Calculated properties

elementary step HCHO* + * → CH2* + O* on Mo(110); harmonic transition-state theory on rev-vdW-DF2 (remark: this method missed its lab check on barriers); log10(k1/s⁻¹), forward step, T = 200 °C: 9.3; log10(k1/s⁻¹), forward step, T = 300 °C: 10.0; log10(k1/s⁻¹), forward step, T = 400 °C: 10.5; log10 of the reverse rate constant in s⁻¹ at 300 °C, per site at unit coverages: -4.9; log10 of the fraction of gas-phase collisions with the surface that lead to reaction at 300 °C: 0.0
decomposition of adsorbed COH to adsorbed OH and adsorbed atomic carbon on the Ru(10-11) surface; harmonic transition-state theory on RPBE//rev-vdW-DF2; log10(k1/s⁻¹), forward step, T = 200 °C: 1.8; log10(k1/s⁻¹), forward step, T = 300 °C: 3.7; log10(k1/s⁻¹), forward step, T = 400 °C: 5.0; log10 of the reverse rate constant in s⁻¹ at 300 °C, per site at unit coverages: -0.6